Calculated properties

Q: What does BLYP give for LiBSe2 in I-42d, No. 122?
A: The V/N is 19 Å³/atom.

Task: estimate the MVS result for BaPtAs2 in Cmcm, No. 63.
Answer: average DOS within approximately ±0.2 eV of the Fermi level 0.307 states/eV per atom

Q: What does HSE06 give for TiMoRu3Co3 in P4mm, No. 99?
A: The theoretical electronic band gap is 0.0 eV.

Task: estimate the HSE06 result for Be2MgCdSe4 in I-4.
Answer: density 4.508 g/cm³, average nearest-neighbor distance ⟨d_NN⟩ 2.339 Å, lattice parameter along the a axis 5.683 Å, lattice parameter c 10.74 Å and average distance from the Mg site to its 4 nearest neighbors 2.574 Å

Task: estimate the PBEsol result for Zr6Zn2AlIn3 in I4mm, No. 107 (on the lattice of Ti6Zn2AlIn3).
Answer: average DOS within approximately ±0.4 eV of the Fermi level 0.597 states/eV per atom

Task: estimate the PET-OMat-S+D3(BJ) (machine-learned potential) result for In2GaAlSb4 in I-4, No. 82.
Answer: modulus of rigidity (Hill average) 22.42 GPa, E_Hill 57.88 GPa, C11 65.26 GPa, C12 36.42 GPa, C13 36.50 GPa and C33 65.68 GPa

Task: estimate the r2SCAN+SOC result for SiGeSb in P-3m1, No. 164.
Answer: average DOS within approximately ±0.2 eV of the Fermi level 0.013 states/eV per atom

Q: What does r2SCAN give for CsAgMgTe2 in I-4m2 (+3% uniaxial strain along [100])?
A: The theoretical minimum vertical band gap is 2.112 eV.

Task: estimate the MACE-MPA-0 (machine-learned potential) result for AgBi3O6 in P2/m, No. 10.
Answer: modulus of rigidity (Hill average) 23.86 GPa, E_Hill 65.14 GPa, Poisson's ratio (Hill) 0.365, longitudinal wave velocity of the polycrystalline aggregate 3.607 km/s, speed of sound (shear waves, polycrystal) 1.663 km/s and elastic Debye temperature θ_D 221.4 K

Task: estimate the HSE06 result for BaAg2SiS2Te2 in C2 (+2.4% biaxial strain in the (001) plane).
Answer: theoretical electronic band gap 1.8 eV

Q: What does WC give for ZrSc7Bi4 in I-42m, No. 121 (remark: doubtful: it includes the strain energy of another functional's geometry)?
A: The enthalpy of formation is -0.6 eV per atom.

Q: What does r2SCAN give for ZnPb4S2Te3 in R3m?
A: The density is 5.937 g/cm³, the average nearest-neighbor distance ⟨d_NN⟩ is 2.802 Å, the lattice parameter along the a axis is 4.347 Å, the lattice parameter c is 68.76 Å and the average distance from the Pb site to its 4 nearest neighbors is 3.048 Å.